First-principles data

Crystal; Symmetry; Case; Method; Remark; Result; observed
Ir4Cu; I4/m; Ag substituting for Ir, 25% Ag; GGA-PBEsol; -; D(E) averaged from about 0.4 eV below to about 0.4 eV above E_F 0.981 states/eV per atom; -
gallium vanadium oxide (Ga2V2O7); C2/m; (110) face, slab thickness = 4.9 Å; r²SCAN; -; electron affinity χ 4.9 eV; -
Sn5S8Se2; C2/m; -; LDA; doubtful: it includes the strain energy of another functional's geometry; formation energy -0.5 eV per atom; -
WO3; P63cm; Se substituting for O (next to 1 W), 1 in 18; HSE; -; "theoretical largest eigenvalue gap in the neighborhood of the Fermi level 1.531 eV; theoretical energy of the lowest unoccupied state relative to the highest occupied state 1.531 eV"; undoped WO3 (P21/c): band gap = 2.75 eV